Simulation summary

CoZnTe2 (R3m), +1.5% uniaxial strain along [1-100] | DFT (PBE) | density of states within about 0.2 eV of the Fermi level 0.510 states/eV per atom | mean Fermi velocity 3.627 10⁵ m/s | spin polarisation near the Fermi level -9.15 % | largest spin moment on one atom 1.740 μB
TaZr2NbSi4 (Pmmm) | DFT (PBEsol) | density of states within about 0.2 eV of the Fermi level 0.483 states/eV per atom
HfTi3 (Imm2), uniaxial strain ∥ [100]: +1.2% | DFT (PBE) | density of states within about 0.2 eV of the Fermi level 1.072 states/eV per atom | mean Fermi velocity 2.612 10⁵ m/s
ThCu2Ge2 (I4/mmm), same cell size and shape as ThPt2Ge2 | DFT (r2SCAN) | density of states within about 0.2 eV of the Fermi level 0.275 states/eV per atom